Computed values

Crystal  System  Functional  Static dielectric constant ε0  measured
wurtzite aluminum arsenide  biaxial ε∥ = +2.4%, (10-10) plane  PBEsol  12  unstrained AlAs (zincblende, F-43m): static permittivity = 10.1 (298 K)